- layer of C adatoms on the Al-terminated (10$\bar{1}$1) surface of Ni$_{2}$Al$_{3}$, A = 1.21 nm²: RPBE//rev-vdW-DF2 (remark: not checked against measurements; lies above a mixture of thinner and denser layers in rev-vdW-DF2) mean formation energy per adsorbate at 5.0 per nm², against CH$_{4}$(g) and H$_{2}$(g) 2.00 eV